Calculations on Ni5SnAsP3 (space group Cmc21) (no spin) with r2SCAN meta-GGA yield a formation energy per atom of -0.38 eV atom⁻¹. With r2SCAN meta-GGA, we obtain for Na2CoMnO4 (space group Imma) a cell volume per atom of 10.0 A^3/atom. With r2SCAN meta-GGA, we obtain for NaLiSi3O7 (space group Pca21) a mass density of 2.47 g/cm^3, a formation energy ΔEcp relative to the most competing phases of 23 meV/atom and a cohesive energy of the solid of 5.86 eV atom⁻¹. With r²SCAN+U, we obtain for VAsO4 (space group I41md) a formation energy per atom of -1.90 eV atom⁻¹. With r2SCAN meta-GGA, we obtain for CoMn2Fe3O8 (space group R-3m) a magnetization M of 0.36 μ_B/atom. Calculations on Cs2AlIO6 (space group Fm-3m) with r²SCAN+rVV10 yield a mass density of 6.47 g/cm^3, a cohesive energy of the solid of 3.59 eV atom⁻¹ and a density of states at the Fermi level of 0.088 per eV per atom. Calculations on gold(III) oxide chloride (space group R-3) with DFT (PBE) yield a mass density of 6.76 g/cm^3, a formation energy ΔEcp relative to the most competing phases of -24 meV/atom and a cohesive energy of the solid of 2.74 eV atom⁻¹. Calculations on Cr3Se3Br2Cl (space group P31m) (transition: Curie) with r²SCAN+rVV10 fit to orders yield a θCW (fit to energies of magnetic configurations) of 462 K and a magnon bandwidth from energy mapping of 119 meV. With DFT (PBE), we obtain for V2SiO4 (space group Fd-3m) a formation energy per atom of -1.99 eV atom⁻¹. Calculations on Nb3Ge2 (space group P4/mbm) with r2SCAN meta-GGA yield a cell volume per atom of 16.7 A^3/atom. Calculations on BaP2N4 (space group P6322) with r2SCAN meta-GGA yield a calculated Eg (direct) of 3.48 eV. Calculations on Hf4Sb2H (space group I4mm) with r2SCAN meta-GGA yield a formation energy per atom of -0.50 eV atom⁻¹. Calculations on BeSiF6 (space group Imm2) with r²SCAN0 yield a cell volume per atom of 11.1 A^3/atom. Calculations on Mo9H (space group I-4m2) with r2SCAN meta-GGA yield a shear modulus G of 116 GPa and a tensile modulus of 304 GPa. With r2SCAN meta-GGA, we obtain for Nb2Co3Ga2 (space group R3m) a mass density of 8.51 g/cm^3, a formation energy ΔEcp relative to the most competing phases of 65 meV/atom, a cohesive energy of the solid of 4.97 eV atom⁻¹ and a density of states at the Fermi level of 0.48 per eV per atom. Calculations on Y3Fe2AlSi2 (space group Cmcm) with r2SCAN meta-GGA yield a cell volume per atom of 19.8 A^3/atom. With r2SCAN meta-GGA, we obtain for LuMnSi (space group Pnma) a magnetization M of 0.00 μ_B/atom. Calculations on KB2F7 (space group P21/c) with r2SCAN meta-GGA yield a formation energy per atom of -3.15 eV atom⁻¹. With r²SCAN+U, we obtain for Li3Ni2Cr3O8 (space group F222) a magnetization M of 0.00 μ_B/atom. With r2SCAN meta-GGA, we obtain for Hf3ZrBN3 (space group Pm-3m) a calculated bandgap of 0.00 eV. With r2SCAN meta-GGA, we obtain for cubic yttrium hydride oxide (space group F-43m) an incompressibility of 133 GPa. Calculations on KMgNbOF5 (space group P4mm) with r2SCAN meta-GGA yield a formation energy per atom of -3.25 eV atom⁻¹. In the lab, NaSbTe2 (cubic, Fm-3m) shows a density of 5.24 g/cm³ (calculated from lattice parameters; quenched, metastable). With r²SCAN+D3, we obtain for NaSbTe2 (space group R-3m) a mass density of 5.39 g/cm^3 and a formation energy ΔEcp relative to the most competing phases of -28 meV/atom. Calculations on RbLaHf2O6 (space group Pmc21) with r2SCAN meta-GGA yield a mass density of 8.06 g/cm^3, a formation energy ΔEcp relative to the most competing phases of -30 meV/atom and a cohesive energy of the solid of 6.98 eV atom⁻¹. Calculations on GaIr3Se5 (space group P21) (no spin) with r²SCAN+rVV10 yield a calculated bandgap of 0.00 eV. Calculations on Ni2FeGa (space group Fm-3m) with DFT (PBE) yield a cell volume per atom of 11.9 A^3/atom. Calculations on CrVI3Cl (space group C2/c) with r²SCAN+U+rVV10 yield a largest local moment of 3.44 μB, a saturation magnetisation μ_0M_s of 0.00 T and an energy by which FM order is favored over the best competing order of -23.5 meV per magnetic atom. Calculations on Ti2Ni5Pt (space group I4/mmm) with DFT (PBE) yield a magnetization M of 0.00 μ_B/atom. Calculations on cerium(III) oxychloride (space group P4/nmm) with DFT (PBEsol) yield a f → unoccupied band transition energy within Hubbard-I of 3.7 eV. Calculations on ZrCo6Ge6 (space group P6/mmm) with r2SCAN meta-GGA yield a magnetization M of 0.00 μ_B/atom. With r²SCAN+U, we obtain for Tl2NiPdF6 (space group Fm-3m) a cell volume per atom of 14.7 A^3/atom. With DFT (PBE), we obtain for Ba2MgTeO6 (space group Fm-3m) a calculated bandgap of 1.86 eV.